Computed values

* Hf2SrBa2O7 (space group I4/mmm): SOGGA11-X calculated widest gap near the Fermi level 7.116 eV, calculated gap between filled and empty levels 7.116 eV
* K3H2F (space group Immm): PET-MAD-S 1.6 (machine-learned potential) bulk modulus 20 GPa